{"formula": "Mg2Sc3AlO8", "sg": "R-3m, no. 166", "xc": "LDA", "calculated minimum direct band gap [eV]": 4.088}
{"formula": "Ca3Sb2S4Te2", "sg": "R-3m, no. 166", "case": "(0001)-plane biaxial strain: +0.75%", "xc": "rVV10", "calculated minimum direct band gap [eV]": 0.920}
{"formula": "GaN", "case": "sheared by +2.25% between the [1-100] and [11-20] axes", "xc": "HISS", "calculated minimum direct band gap [eV]": 4.164, "strain energy [meV/atom]": 2.280, "τ_shear [GPa]": 2.873, "measured": "unstrained GaN (wurtzite, P63mc): band gap 3.39 eV (298 K)"}
{"formula": "YCa2SbO6", "sg": "R3, no. 146", "xc": "r2SCAN", "calculated minimum direct band gap [eV]": 4.864}
{"formula": "4H-SnS2", "sg": "P6_3mc, no. 186", "xc": "TASK", "calculated minimum direct band gap [eV]": 2.504, "measured": "SnS2 (CdI2 type, P-3m1): smallest direct gap 2.88 eV (single crystal, forbidden direct transitions, optical absorption)"}
{"formula": "InSb3N2As2", "sg": "P3m1, no. 156", "xc": "r2SCAN+SOC", "calculated minimum direct band gap [eV]": 0.576}
{"formula": "Sc2InGaN4", "sg": "R3m, no. 160", "xc": "HSE06", "calculated minimum direct band gap [eV]": 2.638}
{"formula": "rhombohedral Al4C3", "sg": "R-3m", "case": "+1% uniaxial strain along [11-20]", "xc": "RS-DDH", "calculated minimum direct band gap [eV]": 2.856}
{"formula": "KRb2InCl6", "sg": "R-3, no. 148", "xc": "r2SCAN+D3(BJ)", "calculated minimum direct band gap [eV]": 4.462}
{"formula": "Cd2I3Cl3", "sg": "C2", "case": "+3% biaxial strain in the (001) plane, other dimensions held", "xc": "sX-LDA", "calculated minimum direct band gap [eV]": 3.165}
{"formula": "ScMoN3", "sg": "Ama2, no. 40", "case": "(100)-plane biaxial strain: +1.5%", "xc": "HSE06", "calculated minimum direct band gap [eV]": 2.290, "strain energy [meV/atom]": 3.637, "mean in-plane stress σ∥ (positive = tensile) [GPa]": 2.866}
{"formula": "K2Li2PtO4", "sg": "C2/m, no. 12", "case": "+1% strain along the [001] axis, no transverse cell relaxation", "xc": "DSH", "calculated minimum direct band gap [eV]": 5.041}